Relaxed structures from a DFT study of these cases, among others:
- the reaction 1/2 Br2(g) → Br(surface) on initially bare Si(100), with buckled dimers (p(2×2)), after adsorbing 1.7 Br per nm²
- the reaction Br(g) → Br(surface) on initially bare Si(100), with buckled dimers (p(2×2)), after adsorbing 1.7 Br per nm²
- the reaction HBr(g) → Br(surface) + 1/2 H2(g) on initially bare Si(100), with buckled dimers (p(2×2)), after adsorbing 1.7 Br per nm²
- the removal of one surface atom as SiBr(g) on initially bare Si(100), with buckled dimers (p(2×2)), after adsorbing 1.7 Br per nm²
- the removal of one surface atom as SiBr2(g) on initially bare Si(100), with buckled dimers (p(2×2)), after adsorbing 1.7 Br per nm²
- the removal of one surface atom as Si(g) on bare Si(100), with buckled dimers (p(2×2))
- the reaction 1/2 Br2(g) → Br(surface) on initially bare Si(100), with buckled dimers (p(2×2)), after adsorbing 3.4 Br per nm²
- the reaction Br(g) → Br(surface) on initially bare Si(100), with buckled dimers (p(2×2)), after adsorbing 3.4 Br per nm²

They can include metastable forms and reference structures, such as a clean host or a free molecule. Learned potentials proposed many of the starting structures, and made any amorphous part.

The starting surface (H16Si56), relaxed in r2SCAN+rVV10 with the first 32 atoms held:
72
Lattice="10.8715 0 0 0 10.8715 0 0 0 29" pbc="T T F"
H 0.814 0.797 2.007
H 6.227 0.815 2
H 1.92 1.904 2.007
H 7.338 1.927 2
H 3.515 3.532 2.007
H 8.969 3.509 2
H 4.622 4.638 2.007
H 10.08 4.62 2
H 6.25 6.233 2.007
H 0.791 6.251 2
H 7.356 7.339 2.007
H 1.903 7.362 2
H 3.533 8.945 2
H 8.951 8.968 2.007
H 4.644 10.056 2
H 10.057 10.074 2.007
Si 0 0 2.929
Si 5.436 0 2.929
Si 2.718 2.718 2.929
Si 8.154 2.718 2.929
Si 0 5.436 2.929
Si 5.436 5.436 2.929
Si 2.718 8.154 2.929
Si 8.154 8.154 2.929
Si 4.077 1.359 4.287
Si 9.513 1.359 4.287
Si 1.359 4.077 4.287
Si 6.795 4.077 4.287
Si 4.077 6.795 4.287
Si 9.513 6.795 4.287
Si 1.359 9.513 4.287
Si 6.795 9.513 4.287
Si 8.144 0.009 5.646
Si 5.483 2.67 5.642
Si 10.823 2.766 5.642
Si 2.709 5.445 5.645
Si 8.162 5.427 5.645
Si 0.048 8.106 5.642
Si 5.388 8.201 5.642
Si 2.727 10.862 5.646
Si 1.335 1.384 6.9
Si 4.101 4.053 6.9
Si 6.77 6.819 6.9
Si 9.537 9.488 6.9
Si 6.815 1.336 7.103
Si 9.489 4.098 7.101
Si 1.383 6.774 7.101
Si 4.056 9.536 7.103
Si 0 0 8.226
Si 2.718 2.719 8.227
Si 5.436 5.436 8.227
Si 8.154 8.152 8.226
Si 5.436 0 8.514
Si 8.152 2.718 8.51
Si 0 5.436 8.506
Si 2.72 8.154 8.51
Si 9.661 1.358 9.761
Si 4.075 1.512 9.764
Si 1.357 3.928 9.76
Si 6.641 4.074 9.763
Si 4.231 6.797 9.763
Si 9.515 6.944 9.76
Si 6.796 9.36 9.764
Si 1.211 9.514 9.761
Si 2.011 0.707 10.493
Si 3.414 4.74 10.497
Si 7.458 6.131 10.497
Si 8.86 10.165 10.493
Si 0.439 2.278 11.218
Si 4.985 3.167 11.221
Si 5.887 7.705 11.221
Si 10.433 8.594 11.217

The surface at one coverage (Br2H16Si56), relaxed in r2SCAN+rVV10 with the first 32 atoms held:
74
Lattice="10.8715 0 0 0 10.8715 0 0 0 29" pbc="T T F"
H 0.814 0.797 2.007
H 6.227 0.815 2
H 1.92 1.904 2.007
H 7.338 1.927 2
H 3.515 3.532 2.007
H 8.969 3.509 2
H 4.622 4.638 2.007
H 10.08 4.62 2
H 6.25 6.233 2.007
H 0.791 6.251 2
H 7.356 7.339 2.007
H 1.903 7.362 2
H 3.533 8.945 2
H 8.951 8.968 2.007
H 4.644 10.056 2
H 10.057 10.074 2.007
Si 0 0 2.929
Si 5.436 0 2.929
Si 2.718 2.718 2.929
Si 8.154 2.718 2.929
Si 0 5.436 2.929
Si 5.436 5.436 2.929
Si 2.718 8.154 2.929
Si 8.154 8.154 2.929
Si 4.077 1.359 4.287
Si 9.513 1.359 4.287
Si 1.359 4.077 4.287
Si 6.795 4.077 4.287
Si 4.077 6.795 4.287
Si 9.513 6.795 4.287
Si 1.359 9.513 4.287
Si 6.795 9.513 4.287
Si 8.143 0.011 5.647
Si 5.477 2.681 5.645
Si 10.826 2.763 5.643
Si 2.707 5.446 5.647
Si 8.174 5.416 5.64
Si 0.036 8.113 5.645
Si 5.392 8.197 5.638
Si 2.725 10.865 5.647
Si 1.334 1.384 6.909
Si 4.097 4.063 6.917
Si 6.78 6.809 6.881
Si 9.527 9.492 6.917
Si 6.819 1.349 7.093
Si 9.498 4.091 7.108
Si 1.369 6.77 7.093
Si 4.058 9.532 7.094
Si 0.001 -0.001 8.243
Si 2.718 2.717 8.243
Si 5.474 5.424 8.217
Si 8.165 8.115 8.218
Si 5.429 0.016 8.489
Si 8.155 2.713 8.518
Si 0.005 5.435 8.518
Si 2.702 8.16 8.489
Si 4.169 6.741 9.704
Si 6.848 9.42 9.705
Si 9.67 1.365 9.783
Si 4.081 1.505 9.774
Si 1.352 3.919 9.783
Si 6.671 4.11 9.752
Si 9.48 6.918 9.753
Si 1.214 9.51 9.773
Si 2.025 0.694 10.512
Si 3.432 4.674 10.502
Si 8.915 10.157 10.501
Si 7.696 5.894 10.906
Si 5.986 7.603 10.928
Si 0.451 2.267 11.238
Si 5.035 3.15 11.202
Si 10.439 8.555 11.202
Br 8.245 5.344 13.004
Br 5.375 8.212 12.994

The surface at one coverage (Br4H16Si56), relaxed in r2SCAN+rVV10 with the first 32 atoms held:
76
Lattice="10.8715 0 0 0 10.8715 0 0 0 29" pbc="T T F"
H 0.814 0.797 2.007
H 6.227 0.815 2
H 1.92 1.904 2.007
H 7.338 1.927 2
H 3.515 3.532 2.007
H 8.969 3.509 2
H 4.622 4.638 2.007
H 10.08 4.62 2
H 6.25 6.233 2.007
H 0.791 6.251 2
H 7.356 7.339 2.007
H 1.903 7.362 2
H 3.533 8.945 2
H 8.951 8.968 2.007
H 4.644 10.056 2
H 10.057 10.074 2.007
Si 0 0 2.929
Si 5.436 0 2.929
Si 2.718 2.718 2.929
Si 8.154 2.718 2.929
Si 0 5.436 2.929
Si 5.436 5.436 2.929
Si 2.718 8.154 2.929
Si 8.154 8.154 2.929
Si 4.077 1.359 4.287
Si 9.513 1.359 4.287
Si 1.359 4.077 4.287
Si 6.795 4.077 4.287
Si 4.077 6.795 4.287
Si 9.513 6.795 4.287
Si 1.359 9.513 4.287
Si 6.795 9.513 4.287
Si 8.145 0.011 5.646
Si 5.474 2.689 5.643
Si 10.835 2.756 5.645
Si 8.171 5.414 5.644
Si 2.701 5.458 5.644
Si 0.037 8.115 5.644
Si 5.397 8.183 5.642
Si 2.726 10.86 5.646
Si 1.343 1.377 6.918
Si 4.096 4.08 6.906
Si 6.776 6.792 6.905
Si 9.529 9.495 6.917
Si 6.817 1.355 7.085
Si 9.507 4.092 7.1
Si 1.365 6.779 7.099
Si 4.054 9.516 7.085
Si 2.706 2.752 8.216
Si 5.436 5.436 8.249
Si 8.166 8.119 8.216
Si 0.001 0 8.258
Si 5.436 0 8.458
Si 8.169 2.708 8.505
Si 0.001 5.435 8.516
Si 2.703 8.163 8.505
Si 4.02 1.445 9.695
Si 1.396 3.949 9.748
Si 6.729 4.141 9.738
Si 4.143 6.73 9.739
Si 9.476 6.922 9.748
Si 6.851 9.426 9.695
Si 9.67 1.372 9.795
Si 1.203 9.499 9.795
Si 1.964 0.704 10.513
Si 8.909 10.165 10.509
Si 4.907 3.235 10.935
Si 3.183 4.934 10.927
Si 7.69 5.936 10.926
Si 5.966 7.635 10.936
Si 0.449 2.321 11.212
Si 10.423 8.549 11.211
Br 5.423 2.562 13.002
Br 8.282 5.406 13.012
Br 2.59 5.467 13.012
Br 5.461 8.301 13.008

The surface at one coverage (Br6H16Si56), relaxed in r2SCAN+rVV10 with the first 32 atoms held:
78
Lattice="10.8715 0 0 0 10.8715 0 0 0 29" pbc="T T F"
H 0.814 0.797 2.007
H 6.227 0.815 2
H 1.92 1.904 2.007
H 7.338 1.927 2
H 3.515 3.532 2.007
H 8.969 3.509 2
H 4.622 4.638 2.007
H 10.08 4.62 2
H 6.25 6.233 2.007
H 0.791 6.251 2
H 7.356 7.339 2.007
H 1.903 7.362 2
H 3.533 8.945 2
H 8.951 8.968 2.007
H 4.644 10.056 2
H 10.057 10.074 2.007
Si 0 0 2.929
Si 5.436 0 2.929
Si 2.718 2.718 2.929
Si 8.154 2.718 2.929
Si 0 5.436 2.929
Si 5.436 5.436 2.929
Si 2.718 8.154 2.929
Si 8.154 8.154 2.929
Si 4.077 1.359 4.287
Si 9.513 1.359 4.287
Si 1.359 4.077 4.287
Si 6.795 4.077 4.287
Si 4.077 6.795 4.287
Si 9.513 6.795 4.287
Si 1.359 9.513 4.287
Si 6.795 9.513 4.287
Si 8.127 0.027 5.646
Si 5.457 2.697 5.649
Si 10.849 2.743 5.643
Si 8.178 5.404 5.641
Si 2.7 5.454 5.648
Si 0.018 8.135 5.643
Si 5.411 8.176 5.643
Si 2.75 10.847 5.641
Si 1.373 1.364 6.905
Si 4.077 4.076 6.939
Si 6.79 6.781 6.905
Si 9.508 9.517 6.922
Si 6.789 1.365 7.09
Si 9.508 4.067 7.09
Si 1.356 6.797 7.073
Si 4.087 9.517 7.09
Si 10.861 0.033 8.224
Si 8.121 8.165 8.224
Si 2.711 2.714 8.254
Si 5.439 5.442 8.254
Si 8.157 2.704 8.503
Si 0.002 5.438 8.471
Si 2.716 8.152 8.471
Si 5.449 10.868 8.503
Si 4.007 1.425 9.744
Si 1.414 4.011 9.735
Si 6.729 4.147 9.744
Si 4.143 6.74 9.735
Si 9.418 6.843 9.711
Si 1.311 9.608 9.711
Si 9.544 1.229 9.752
Si 6.925 9.481 9.752
Si 10.104 8.921 10.505
Si 2.183 0.532 10.945
Si 0.455 2.217 10.927
Si 4.924 3.23 10.949
Si 3.209 4.944 10.941
Si 7.621 5.971 10.945
Si 5.937 7.699 10.927
Si 8.549 10.477 11.18
Br 5.5 2.654 13.022
Br 10.76 2.673 13.032
Br 2.613 5.541 13.005
Br 8.24 5.55 13.041
Br 5.481 8.266 13.031
Br 2.604 10.785 13.041

The surface at one coverage (Br8H16Si56), relaxed in r2SCAN+rVV10 with the first 32 atoms held:
80
Lattice="10.8715 0 0 0 10.8715 0 0 0 29" pbc="T T F"
H 0.814 0.797 2.007
H 6.227 0.815 2
H 1.92 1.904 2.007
H 7.338 1.927 2
H 3.515 3.532 2.007
H 8.969 3.509 2
H 4.622 4.638 2.007
H 10.08 4.62 2
H 6.25 6.233 2.007
H 0.791 6.251 2
H 7.356 7.339 2.007
H 1.903 7.362 2
H 3.533 8.945 2
H 8.951 8.968 2.007
H 4.644 10.056 2
H 10.057 10.074 2.007
Si 0 0 2.929
Si 5.436 0 2.929
Si 2.718 2.718 2.929
Si 8.154 2.718 2.929
Si 0 5.436 2.929
Si 5.436 5.436 2.929
Si 2.718 8.154 2.929
Si 8.154 8.154 2.929
Si 4.077 1.359 4.287
Si 9.513 1.359 4.287
Si 1.359 4.077 4.287
Si 6.795 4.077 4.287
Si 4.077 6.795 4.287
Si 9.513 6.795 4.287
Si 1.359 9.513 4.287
Si 6.795 9.513 4.287
Si 8.134 0.02 5.644
Si 5.46 2.694 5.645
Si 10.848 2.742 5.644
Si 8.174 5.416 5.645
Si 2.698 5.455 5.644
Si 0.024 8.13 5.644
Si 5.412 8.177 5.644
Si 2.738 10.852 5.645
Si 1.357 1.361 6.923
Si 4.079 4.075 6.923
Si 6.793 6.797 6.923
Si 9.514 9.511 6.923
Si 6.797 1.357 7.08
Si 9.511 4.078 7.08
Si 1.361 6.793 7.08
Si 4.076 9.514 7.08
Si 0 0 8.245
Si 2.718 2.718 8.245
Si 5.436 5.436 8.245
Si 8.154 8.154 8.245
Si 5.436 -0.001 8.477
Si 8.154 2.717 8.477
Si 0 5.435 8.477
Si 2.718 8.153 8.477
Si 9.578 1.292 9.728
Si 4.011 1.424 9.726
Si 1.424 4.01 9.728
Si 6.729 4.142 9.726
Si 4.143 6.729 9.728
Si 9.447 6.86 9.725
Si 6.861 9.447 9.728
Si 1.293 9.578 9.725
Si 2.214 0.504 10.935
Si 0.505 2.212 10.937
Si 4.932 3.221 10.935
Si 3.224 4.929 10.937
Si 7.65 5.939 10.935
Si 5.942 7.648 10.936
Si 10.368 8.657 10.934
Si 8.66 10.365 10.938
Br 8.15 0.005 13.038
Br 5.451 2.702 13.031
Br 10.862 2.727 13.035
Br 2.71 5.443 13.036
Br 8.168 5.422 13.032
Br 0.017 8.135 13.029
Br 5.429 8.163 13.035
Br 2.731 10.859 13.033

The surface at one coverage (Br10H16Si56), relaxed in r2SCAN+rVV10 with the first 32 atoms held:
82
Lattice="10.8715 0 0 0 10.8715 0 0 0 29" pbc="T T F"
H 0.814 0.797 2.007
H 6.227 0.815 2
H 1.92 1.904 2.007
H 7.338 1.927 2
H 3.515 3.532 2.007
H 8.969 3.509 2
H 4.622 4.638 2.007
H 10.08 4.62 2
H 6.25 6.233 2.007
H 0.791 6.251 2
H 7.356 7.339 2.007
H 1.903 7.362 2
H 3.533 8.945 2
H 8.951 8.968 2.007
H 4.644 10.056 2
H 10.057 10.074 2.007
Si 0 0 2.929
Si 5.436 0 2.929
Si 2.718 2.718 2.929
Si 8.154 2.718 2.929
Si 0 5.436 2.929
Si 5.436 5.436 2.929
Si 2.718 8.154 2.929
Si 8.154 8.154 2.929
Si 4.077 1.359 4.287
Si 9.513 1.359 4.287
Si 1.359 4.077 4.287
Si 6.795 4.077 4.287
Si 4.077 6.795 4.287
Si 9.513 6.795 4.287
Si 1.359 9.513 4.287
Si 6.795 9.513 4.287
Si 8.142 0.011 5.643
Si 5.499 2.661 5.629
Si 10.854 2.744 5.638
Si 2.683 5.469 5.625
Si 5.425 8.164 5.638
Si 10.862 8.161 5.646
Si 8.169 5.408 5.671
Si 2.728 10.865 5.669
Si 4.101 4.064 6.823
Si 1.349 1.403 6.963
Si 1.317 6.81 7.04
Si 6.771 6.785 6.962
Si 9.489 9.531 6.98
Si 6.845 1.337 7.099
Si 9.537 4.056 7.094
Si 4.093 9.493 7.059
Si 2.759 2.815 8.218
Si 5.354 5.394 8.233
Si 10.838 0.067 8.296
Si 8.127 8.136 8.303
Si 2.711 8.121 8.42
Si 8.228 2.679 8.523
Si 0.022 5.432 8.483
Si 5.472 10.825 8.455
Si 4.037 1.43 9.596
Si 6.75 4.136 9.643
Si 1.32 9.596 9.635
Si 1.708 4.293 9.715
Si 3.803 6.433 9.676
Si 9.441 6.818 9.764
Si 6.771 9.353 9.809
Si 9.666 1.342 9.939
Si 2.308 0.498 10.845
Si 5.314 2.851 10.945
Si 7.566 5.921 10.917
Si 5.675 7.445 10.918
Si 10.462 8.63 10.87
Si 0.773 2.372 11.046
Si 8.678 10.224 11.025
Br 6.544 1.635 12.314
Br 4.095 4.122 12.322
Br 3.269 10.63 12.707
Br 0.442 8.338 12.912
Br 7.968 5.361 13.025
Br 5.192 7.751 13.072
Br 8.255 9.944 13.216
Si 0.562 2.938 13.361
Br 0.708 5.144 13.366
Br 9.503 2.295 14.205
Br 2.064 2.243 14.826

A gas (Br3Si, net moment 1 μB), relaxed in r2SCAN+rVV10:
4
Br3Si
Si 0.005 -0.003 -0.537
Br 2.094 -0.038 0.196
Br -1.018 1.834 0.156
Br -1.081 -1.793 0.185

The surface at one coverage (Br12H16Si56), relaxed in r2SCAN+rVV10 with the first 32 atoms held:
84
Lattice="10.8715 0 0 0 10.8715 0 0 0 29" pbc="T T F"
H 0.814 0.797 2.007
H 6.227 0.815 2
H 1.92 1.904 2.007
H 7.338 1.927 2
H 3.515 3.532 2.007
H 8.969 3.509 2
H 4.622 4.638 2.007
H 10.08 4.62 2
H 6.25 6.233 2.007
H 0.791 6.251 2
H 7.356 7.339 2.007
H 1.903 7.362 2
H 3.533 8.945 2
H 8.951 8.968 2.007
H 4.644 10.056 2
H 10.057 10.074 2.007
Si 0 0 2.929
Si 5.436 0 2.929
Si 2.718 2.718 2.929
Si 8.154 2.718 2.929
Si 0 5.436 2.929
Si 5.436 5.436 2.929
Si 2.718 8.154 2.929
Si 8.154 8.154 2.929
Si 4.077 1.359 4.287
Si 9.513 1.359 4.287
Si 1.359 4.077 4.287
Si 6.795 4.077 4.287
Si 4.077 6.795 4.287
Si 9.513 6.795 4.287
Si 1.359 9.513 4.287
Si 6.795 9.513 4.287
Si 10.86 2.71 5.642
Si 2.703 5.439 5.631
Si 8.144 5.444 5.593
Si 5.433 8.172 5.644
Si 2.764 10.865 5.625
Si 8.12 0.022 5.677
Si 5.441 2.691 5.685
Si 0.015 8.146 5.658
Si 1.39 1.328 6.942
Si 6.818 6.803 6.943
Si 4.021 4.057 6.974
Si 9.434 4.065 6.952
Si 1.382 6.783 7.036
Si 9.512 9.528 6.976
Si 4.161 9.588 7.04
Si 6.773 1.351 7.151
Si 5.451 5.397 8.216
Si 10.807 5.383 8.293
Si 2.79 8.211 8.309
Si 8.175 8.15 8.312
Si 0.032 10.866 8.309
Si 2.663 2.71 8.359
Si 8.149 2.757 8.473
Si 5.455 10.867 8.632
Si 0.764 3.562 9.47
Si 4.345 6.961 9.507
Si 10.034 1.813 9.586
Si 9.43 6.671 9.653
Si 1.329 9.413 9.684
Si 6.658 4.098 9.752
Si 3.805 1.348 9.87
Si 7.108 9.533 9.913
Br 2.947 5.792 10.77
Si 7.64 5.863 10.945
Si 10.612 8.205 10.91
Si 6.066 7.684 10.957
Si 2.027 0.236 11.128
Si 5.274 2.716 11.121
Si 9.057 9.883 11.426
Si 10.55 0.895 11.7
Br 0.637 3.995 11.69
Br 6.74 1.266 11.998
Br 0.604 7.539 12.851
Br 4.465 3.655 12.958
Br 8.185 5.293 13.019
Br 5.123 7.7 12.974
Br 3.119 10.612 13.005
Br 8.206 9.319 13.42
Si 10.559 1.431 14.081
Br 1.215 2.89 14.765
Br 8.626 2.155 14.866
Br 0.191 10.464 15.206

The surface at one coverage (Br16H16Si56), relaxed in r2SCAN+rVV10 with the first 32 atoms held:
88
Lattice="10.8715 0 0 0 10.8715 0 0 0 29" pbc="T T F"
H 0.814 0.797 2.007
H 6.227 0.815 2
H 1.92 1.904 2.007
H 7.338 1.927 2
H 3.515 3.532 2.007
H 8.969 3.509 2
H 4.622 4.638 2.007
H 10.08 4.62 2
H 6.25 6.233 2.007
H 0.791 6.251 2
H 7.356 7.339 2.007
H 1.903 7.362 2
H 3.533 8.945 2
H 8.951 8.968 2.007
H 4.644 10.056 2
H 10.057 10.074 2.007
Si 0 0 2.929
Si 5.436 0 2.929
Si 2.718 2.718 2.929
Si 8.154 2.718 2.929
Si 0 5.436 2.929
Si 5.436 5.436 2.929
Si 2.718 8.154 2.929
Si 8.154 8.154 2.929
Si 4.077 1.359 4.287
Si 9.513 1.359 4.287
Si 1.359 4.077 4.287
Si 6.795 4.077 4.287
Si 4.077 6.795 4.287
Si 9.513 6.795 4.287
Si 1.359 9.513 4.287
Si 6.795 9.513 4.287
Si 8.147 0.007 5.576
Si 5.423 2.731 5.619
Si 2.667 5.486 5.597
Si 10.867 2.732 5.694
Si 8.186 5.413 5.655
Si 0.023 8.131 5.67
Si 5.421 8.158 5.694
Si 2.741 10.839 5.655
Si 6.804 1.349 6.927
Si 4.018 4.136 6.878
Si 9.486 9.539 6.909
Si 1.392 1.329 6.991
Si 6.825 6.761 6.991
Si 9.543 4.127 7.125
Si 1.382 6.771 7.099
Si 4.027 9.482 7.125
Si 5.478 0.017 8.346
Si 2.757 2.75 8.269
Si 8.137 2.676 8.345
Si 5.404 5.396 8.269
Si 8.207 8.141 8.28
Si 0.012 10.818 8.28
Si 0.08 5.442 8.585
Si 2.711 8.074 8.585
Si 4.579 1.881 9.442
Si 6.273 3.575 9.441
Si 9.523 1.293 9.603
Si 9.957 7.359 9.648
Si 0.794 9.068 9.648
Si 6.862 9.503 9.604
Si 1.52 3.961 9.855
Si 4.194 6.635 9.855
Si 8.471 10.556 10.911
Si 10.844 2.603 11.007
Si 5.551 8.184 11.008
Si 2.94 5.216 11.313
Si 10.128 8.897 11.482
Br 3.858 1.795 11.555
Br 6.361 4.295 11.555
Br 9.635 4.13 12.071
Br 1.429 6.722 12.052
Br 4.02 9.392 12.068
Br 7.34 0.812 12.464
Br 0.641 1.115 12.539
Br 7.034 7.513 12.544
Si 3.547 4.611 13.609
Si 10.306 8.718 13.91
Br 1.584 3.995 14.467
Br 4.146 6.576 14.473
Br 9.791 6.688 14.638
Br 1.464 9.239 14.638
Br 4.542 1.079 14.908
Br 7.085 3.654 14.911
Si 4.912 3.256 15.041
Br 8.955 10.066 15.018
Br 4.29 3.867 17.074
